DFT results

rhombohedral NaRuO<sub>3</sub> (space group R-3c) was studied in SevenNet-l3i5 (machine-learned potential) (remark: not the ground state), where its Voigt–Reuss–Hill shear modulus equals 39.37 GPa, its Young's modulus (Voigt–Reuss–Hill average) equals 108.3 GPa, its second-order elastic constant C<sub>11</sub> equals 240.0 GPa, its second-order elastic constant C<sub>12</sub> equals 130.5 GPa, its second-order elastic constant C<sub>13</sub> equals 95.89 GPa and its second-order elastic constant C<sub>33</sub> equals 200.7 GPa.
Within GGA-PBEsol, tetragonal Ru<sub>2</sub>NiSnSi<sub>2</sub> (space group P4/mmm) (in the unit cell of Ru<sub>2</sub>NiGeSi<sub>2</sub>) (remark: doubtful: a control may not isolate what it is meant to, or may not be quite as described) is found to have a Voigt–Reuss–Hill shear modulus of 92.04 GPa, a Young's modulus (Voigt–Reuss–Hill average) of 250.9 GPa, a second-order elastic constant C<sub>11</sub> of 433.6 GPa, a second-order elastic constant C<sub>12</sub> of 205.8 GPa, a second-order elastic constant C<sub>13</sub> of 254.7 GPa and a second-order elastic constant C<sub>33</sub> of 460.6 GPa.